Simulation summary

We ran r2SCAN+rVV10 on NbCl₅ adsorbate on non-crystalline HfO₂ with an areal density of 6.7 OH groups per nm² (undissociated, 0.84 molecules/nm²) (remark: one small patch, and a learned potential made the glass; a bond of the surface opens) and found that its shortest Cl(adsorbate)-Hf(surface) bond length is 2.63 Å, its shortest Nb(adsorbate)-O(surface) bond length is 1.87 Å, its closest H···Cl hydrogen-bonding contact, surface O-H as donor is 2.17 Å and its maximum adsorption-induced Nb–Cl bond length change is 0.373 Å.
We ran ωB97X-D3(BJ) on gaseous ZrCl2(NMe2)⁻ (singlet, anion of: dichloro(dimethylamido)zirconium) and found that its Zr–Cl interatomic distance (central atom to ligand) is 2.414 Å, its zirconium–nitrogen distance is 2.036 Å, its bond angle ∠(Cl–Zr–Cl) is 132 ° and its ∠Cl–Zr–N is 114 °.
When Si(nPr)Cl3 adsorbed on hydroxylated α-Al2O3(0001), with 15.3 bridging OH per nm² (undissociated, 0.73 molecules/nm²) is calculated with r2SCAN+rVV10 (remark: not checked against measurements), the adsorption energy (negative if bound) is -0.70 eV.
When an In atom (bonded to 6 O; 2.55 Å from the defect) at interstitial H (charge -1; as a hydroxyl; nearest metals In at 2.5 Å, In at 2.5 Å, In at 2.8 Å, Zn at 2.8 Å and In at 3.0 Å) in a-InGaZnO₄ (cooling rate 270 K/ps) is calculated with DFT (r2SCAN) (remark: not checked against measurements; a learned potential made the glass; metals trap two of the electrons, and in HSE06 such forms are almost never as stable as charge +1; without the cell's charged background, about 0.2 eV higher per unit of positive charge; with the core hole its sign may differ), the In 1s binding energy shift in the initial-state approximation, relative to the In mean in the pristine film is -0.09 eV and the initial-state chemical shift of the In 1s XPS binding energy from the same atom's defect-free value is -0.04 eV.
We ran r2SCAN+rVV10 on tetragonal (P42/nmc) ZrO2 with Sb on 6.25% of the cation sites and compensating vacancies on 1.56% of the O sites (stress-free, one quasi-random Zr30Sb2O63 cell) (remark: not checked against measurements; the tetragonal cell is distorted, and is tetragonal only on average) and found that its mean electronic dielectric constant is 5.17.
We ran r2SCAN+rVV10 on a free-standing (011) film of 12 cation layers cut from polar orthorhombic (Pca21) ZrO2 (polar axis c, with 1 × (OH⁻ added on the positive face and H⁺ added on the negative face) per 38 Å² cell) (remark: not checked against measurements) and found that its average bond length d_avg of O coordinated to 2 metal atoms at the surface with negative polarization charge is 2.07 Å, its mean Bader charge on O atoms coordinated to 2 cations on the negatively poled surface is -1.31 e, its average bond length d_avg of O coordinated to 3 metal atoms at the surface with negative polarization charge is 2.13 Å, its mean Bader charge on O atoms coordinated to 3 cations on the negatively poled surface is -1.32 e, its ⟨d(M–OH)⟩ for μ_2-OH on the P− face is 2.22 Å and its mean q_Bader of OH bound to 2 cations (P− surface) is -0.72 e.
We ran transition-state theory on optB88-vdW//r2SCAN+rVV10 on the reaction Ru(tmm)(CO)3 → Ru(tmm)(CO)2* + CO* (Ru(tmm)(CO)3 = tricarbonyl(trimethylenemethane)ruthenium) on bare cobalt(0001) (lateral cell area 0.84 nm², under 10 Pa of gas) (remark: r2SCAN+rVV10 missed its lab check on sticking probabilities; the adsorbed molecule has a nearly broken bond) and found that its log10 of the rate constant from the adsorbed state in s⁻¹ at 250 °C is 10.7.
We ran CCSD(T)//PBE0-D3(BJ) on the gas-phase reaction AuMe3(PF3) → AuMe3 + PF3 and found that its bond strength as the dissociation enthalpy at T = 298 K is 106.2 kJ/mol.